HSE06 run on Ru2Ta in I4_1/amd, tetragonal, (001) surface, 12.0 Å slab finished: theoretical band gap = 0.00 eV
OFR2 run on PtTi3 in Pm-3n, cubic, Pb at the Ti position, 1/24 substitution (remark: doubtful: it includes the strain energy of another functional's geometry) finished: substitution energy = 1.14 eV
BEEF-vdW run on GeAsSe, Te at the As position in a sheet, 1/12 substitution finished: theoretical widest gap near the Fermi level = 0.552 eV, theoretical gap between filled and empty levels = 0.000 eV
WC run on AlCu4Au5 in P4/mmm, tetragonal, Cd at the Au position (next to 2 Au and 8 Cu), 1/20 substitution finished: density of states within about 0.4 eV of the Fermi level = 0.271 states/eV per atom